First-principles data

- InGaP2 (P3m1, no. 156), ε_biax = +4.5% in the (0001) plane, all other strains zero: GW (G₀W₀@PBE) theoretical smallest direct gap 0.757 eV [experimental value: unstrained Ga0.5In0.5P (alloy, F-43m): band gap = 1.9 eV (298 K, direct, random alloy (disordered Ga/In))]
- Ge2STe (Pm, no. 6), biaxially strained by +1% in the (001) plane: MACE-MPA-0 (machine-learned potential) ΔE vs. the undeformed cell 1.333 meV/atom, average in-plane stress (tensile positive) 0.815 GPa
- Mo4IrPt2Ag (Pmm2, no. 25), ε_biax = +1.5% in the (001) plane, all other strains zero: LDA DOS within ~0.2 eV of EF 0.734 states/eV per atom, ΔE vs. the undeformed cell 15.09 meV/atom, average in-plane stress (tensile positive) 10.30 GPa
- LaLuAl2O6 (I-42m, no. 121), biaxially strained by -1.2% in the (100) plane: PBEsol average volume per atom 10 Å³ per atom